DFT results

At the r²SCAN level, substitutional Bi on the Te site (Bi<sub>Te</sub>) in BaH<sub>2</sub>TeO<sub>2</sub>F<sub>4</sub> in Pmn2<sub>1</sub>, No. 31 (1 in 4) shows a substitution energy of 0.59 eV.

According to HSE, a (110)-oriented ZrPd<sub>2</sub>In surface in P4/mmm, No. 123 (9.6 Å film) has a work function of 4.10 eV.

According to SevenNet-l3i5 (machine-learned potential), CaAg3Ga3 in P21/m has a lowest zone-center optical phonon frequency (negative if imaginary) of 35.26 cm⁻¹.

According to OFR2, substitutional Mn on the Rh site (Mn<sub>Rh</sub>) in RhTaO<sub>4</sub> in P2/c, No. 13 (1 in 4) (remark: doubtful: it includes the strain energy of another functional's geometry) has a substitution energy of -2.39 eV.

According to PBEsol+DMFT, a neutral missing Hf atom (v<sub>Hf</sub>) in Hf<sub>4</sub>NbN<sub>5</sub> in I4/m, No. 87 (30-atom cell) has a largest lasting magnetic moment of any d shell in the paramagnetic regime of 0.295 μB and a largest instantaneous d-shell magnetic moment of 1.616 μB.

At the GGA-PBEsol level, MgIrGe in P-62m, No. 189 shows a heat of formation of -0.44 eV/atom.

According to PET-OMat-S (machine-learned potential), a neutral interstitial B atom (B<sub>i</sub>) in TiNiSi<sub>4</sub> in C2/m, No. 12 (36-atom cell, from the pure elements) has a defect formation energy of 0.56 eV.

At the DFT-LDA level, Co<sub>5</sub>Ni<sub>3</sub>Ag<sub>2</sub> in P3m1, No. 156 shows a N(E) within ~0.4 eV of E<sub>F</sub> of 1.059 states/eV per atom, an electron spin polarization in an energy window around E<sub>F</sub> of -66.29 % and a maximum site-projected spin moment of 1.786 μB.

At the DFT-LDA level, a (100)-oriented Sc<sub>2</sub>CoAl<sub>4</sub>Ge<sub>2</sub> surface in I4/mmm, No. 139 (8.0 Å film) shows a work function of 4.38 eV.

According to rev-vdW-DF2, substitutional Ga on the Al site (Ga<sub>Al</sub>) in Cu2Sb-type MnAlGe (1 in 8) has a N(E) within ~0.4 eV of E<sub>F</sub> of 0.539 states/eV per atom, an electron spin polarization in an energy window around E<sub>F</sub> of -17.90 %, a total spin magnetic moment of the cell of 16.42 μB and a maximum site-projected spin moment of 2.096 μB.

At the vdW-DF level, substitutional Cs on the Ba site (Cs<sub>Ba</sub>) (site 1 of 2) in NaBa<sub>3</sub>Ru<sub>2</sub>O<sub>9</sub> in P-3m1, No. 164 (1 in 6) (remark: doubtful: it includes the strain energy of another functional's geometry) shows a substitution energy of 4.21 eV.

According to r²SCAN, substitutional Mn on the Nb site (Mn<sub>Nb</sub>) (site 2 of 2) in Al<sub>4</sub>Nb<sub>3</sub>C<sub>6</sub> in R-3m, No. 166 (1 in 12) has a lattice parameter a of 3.259 Å, a lattice constant c of 47.73 Å, an average bond length at the dopant site (6 nearest neighbors) of 2.274 Å and a lattice volume change on a per-atom basis of -0.164 %.

At the HSE level, a neutral La-on-In antisite in La3Rh2AgIn3 in P31m (27-atom cell) shows a N(E) within ~0.4 eV of E<sub>F</sub> of 0.509 states/eV per atom.

According to GGA-PBEsol, a (100)-oriented Ta<sub>2</sub>RuPt surface in I4/mmm, No. 139 (8.1 Å film) has a theoretical band gap of 0.00 eV.

At the PET-MAD-S 1.6 (machine-learned potential) level, substitutional I on the S site (I<sub>S</sub>) (next to 4 Cd) in Cd<sub>3</sub>ZnS<sub>2</sub>Te<sub>2</sub> in Pm, No. 6 (1 in 8) shows a substitution energy of 0.71 eV.

According to r²SCAN, a (010)-oriented NbCoGe surface in Pnma, No. 62 (3.7 Å film) has a surface energy γ of 2.29 J m-2.

According to DFT-LDA, substitutional W on the Te site (W<sub>Te</sub>) in β-TeO<sub>3</sub> (1 in 8) has a substitution energy of -4.78 eV.

At the GGA-PBEsol level, Mn<sub>7</sub>CrCo<sub>4</sub>Ge<sub>4</sub> in P-43m, No. 215 (remark: doubtful) shows a theoretical band gap of 0.00 eV.

At the r²SCAN level, substitutional N on the C site (N<sub>C</sub>) (site 1 of 4) in Si<sub>8</sub>C<sub>7</sub>Ge in Amm2, No. 38 (1 in 14) shows a substitution energy of -0.25 eV.

According to GGA-PBEsol, the (010) surface of Au3InSbBi in P21/m (4.1 Å film) has a surface energy γ of 0.51 J m-2.

According to GGA-PBEsol, Re<sub>4</sub>FeSi<sub>3</sub> in I4/mcm, No. 140 has a heat of formation of -0.20 eV/atom.

At the PBEsol+U level, a (010)-oriented Ca<sub>2</sub>MnO<sub>4</sub> surface in Pbam, No. 55 (4.6 Å film) (remark: doubtful: it includes the strain energy of another functional's geometry) shows a surface energy γ of 1.81 J m-2.

At the GGA-PBEsol level, a neutral H interstitial defect in NbWTi2O8 in Cmm2 (24-site supercell, all Δμ = 0 relative to the elemental phases) shows a defect formation energy of 0.49 eV.

At the HISS level, the (001) surface of CuCo2As2O8 in P-1 (6.2 Å film) (remark: doubtful: it includes the strain energy of another functional's geometry) shows a surface energy γ of 0.36 J m-2.

According to r²SCAN, a neutral Hf interstitial (Hf<sub>i</sub>) in HfNi<sub>2</sub>Si<sub>3</sub> in C2/m, No. 12 (48-atom cell, from the pure elements) has a defect formation energy of 3.67 eV.

According to DFT-LDA, substitutional As on the Si site (As<sub>Si</sub>) in Zr<sub>5</sub>Sn<sub>3</sub>Si in P6<sub>3</sub>/mcm, No. 193 (1 in 4) (remark: doubtful: it includes the strain energy of another functional's geometry) has a substitution energy of -0.70 eV.

At the GAM level, a (100) slab of Au<sub>2</sub>Cu<sub>8</sub>Si (about 13 Å thick (on the ordered crystal's own axes)) shows a work function of 4.44 eV.

According to DFT-LDA, substitutional As on the Se site (As<sub>Se</sub>) (site 2 of 6) in MgCd<sub>2</sub>Se<sub>3</sub> in Cm, No. 8 (1 in 12) (remark: doubtful) has a theoretical largest energy gap near the Fermi level of 0.488 eV.

At the PET-OMat-S (machine-learned potential) level, Mg13Mn in C2/m (remark: not the ground state; without LO-TO splitting) shows a highest phonon wavenumber at q = 0 (without LO–TO splitting) of 274 cm⁻¹.

According to PBEsol+DMFT, a neutral S-on-V antisite (14-fold site) in V2S in P4/nmm (24-atom cell) has a largest lasting magnetic moment of any d shell in the paramagnetic regime of 0.293 μB and a largest instantaneous d-shell magnetic moment of 1.890 μB.

At the r²SCAN level, a (110)-oriented MgScRhPd surface in F-43m, No. 216 (11.2 Å film) shows a N(E) within ~0.2 eV of E<sub>F</sub> of 0.464 states/eV per atom.

According to HISS, a (110)-oriented Mg<sub>2</sub>STe surface in I-42d, No. 122 (10.7 Å film) has a theoretical band gap of 3.73 eV.